## Cd₂HgSeTe₂ [P3m1], neutral V(Hg) defect (site 1 of 2), 36-atom cell, from the pure elements
MACE-MPA-0 (machine-learned potential) results
formation energy E_f: 1.0 eV

## ordered In₀.₅Ga₀.₅As₀.₅Sb₀.₅ [Pmm2]
PBEsol results
cell volume per atom: 28 Å3/atom

## Nb₈W₂Mo [C2/m]
r2SCAN results
density of states N(E) averaged over approximately E_F ± 0.4 eV: 0.963 states/eV per atom

## Co2AuSi4 [R-3m]
r2SCAN results
unit-cell edge length a: 3.677 Å
length of lattice vector c: 24.71 Å

## SrLa₂Cu₆, (101̄0) slab, about 13 Å thick ({11-20} on the underlying hexagonal axes), with Ag for the outermost Cu
HSE06 results
density of states N(E) averaged over approximately E_F ± 0.2 eV: 0.601 states/eV per atom

## HfSn3S7Se [R3m], neutral S vacancy (site 1 of 3), 24-atom cell
r2SCAN results
calculated energy gap between occupied and unoccupied states: 0.166 eV

## HfPt₂Au [P4/mmm]
PBEsol results
frequency of the lowest Γ-point optical mode (negative values denote imaginary frequencies): 97.55 cm⁻¹

## Cs₂NiH₄(100) surface [I4/mmm], 9.1 Å film
HSE06 results
calculated band gap E_g: 2.6 eV

## SrPd₂In [P6₃/mmc], neutral V(Sr) defect, 32-atom cell, from the pure elements
r2SCAN results
remark: doubtful
formation energy E_f: 3.5 eV

## MgScPtAu [F-43m]
r2SCAN+D3(BJ)-ATM results
density of states N(E) averaged over approximately E_F ± 0.4 eV: 0.468 states/eV per atom

## ordered In₀.₇₅Al₀.₂₅As₀.₅Sb₀.₅ [C2], Zn(Al) defect, 1 in 5
HSE06 results
substitution energy: 0.9 eV

## Ti₂NbC₂N(100) surface [I4mm], 9.2 Å film
r2SCAN results
calculated band gap E_g: 0.0 eV